Simulation summary

compound & symmetry & case & theory & result \\
\hline
B2 GaCo & - & - & PBEsol+SOC & density of electronic states g(E) within roughly 0.4 eV on either side of the Fermi level 0.628 states/eV per atom \\
trigonal MoWTa2N4 & P3m1, no. 156 & substitutional P impurity at the N site (P_N) (next to 6 Ta), 1 in 16 & r2SCAN & density of electronic states g(E) within roughly 0.4 eV on either side of the Fermi level 0.293 states/eV per atom \\
cubic PdPtFe4 & F-43m, no. 216 & substitutional Au impurity at the Fe site (Au_Fe), 3.12% Au & PBEsol & density of electronic states g(E) within roughly 0.4 eV on either side of the Fermi level 0.856 states/eV per atom; spin polarisation near the Fermi level -10.35 %; total magnetic moment per cell 77.99 Bohr magnetons; largest single-site spin moment (m_max) 2.434 Bohr magnetons \\
Hf2ScNb5C8 & Cmmm & far pair & HSE06 & density of electronic states g(E) within roughly 0.4 eV on either side of the Fermi level 0.238 states/eV per atom \\
trigonal PtSeTe & P3m1, no. 156 & substitutional Fe impurity at the Pt site (Fe_Pt) (site 2 of 4), 6.25% Fe & r2SCAN+rVV10 & density of electronic states g(E) within roughly 0.4 eV on either side of the Fermi level 0.319 states/eV per atom; spin polarisation near the Fermi level -2.60 %; total magnetic moment per cell 0.966 Bohr magnetons; largest single-site spin moment (m_max) 1.332 Bohr magnetons \\
2H-NbS2 & P63/mmc, no. 194 & substitutional Re impurity at the Nb site (Re_Nb), 25% Re & vdW-DF2 & density of electronic states g(E) within roughly 0.4 eV on either side of the Fermi level 0.701 states/eV per atom \\
hexagonal Sn2Pd4CaSr & P-6m2, no. 187 & - & BEEF-vdW & density of electronic states g(E) within roughly 0.4 eV on either side of the Fermi level 0.500 states/eV per atom \\
tetragonal Ga2CuV & P4/mmm, no. 123 & neutral Cu vacancy (Vac_Cu), 32-atom cell & PBEsol & density of electronic states g(E) within roughly 0.4 eV on either side of the Fermi level 0.438 states/eV per atom \\
hexagonal CuPd2Pt6 & P-6m2, no. 187 & substitutional Ga impurity at the Pt site (Ga_Pt) (next to 3 Cu and 9 Pt), 16.7% Ga & MS-B86bl & density of electronic states g(E) within roughly 0.4 eV on either side of the Fermi level 1.044 states/eV per atom \\
tetragonal Cu2AuPt9 & P4/mmm, no. 123 & neutral Pt vacancy (V_Pt) (site 2 of 4), 48-atom cell & r2SCAN & density of electronic states g(E) within roughly 0.4 eV on either side of the Fermi level 0.865 states/eV per atom \\
TiIr5 & Cmmm & neutral Ir vacancy (site 3 of 3), 36-atom cell & HSE06 & density of electronic states g(E) within roughly 0.4 eV on either side of the Fermi level 0.606 states/eV per atom \\
BaSrPd2P2 & P-3m1 & Se substituting for P, 1 in 8 & WC & density of electronic states g(E) within roughly 0.4 eV on either side of the Fermi level 0.560 states/eV per atom \\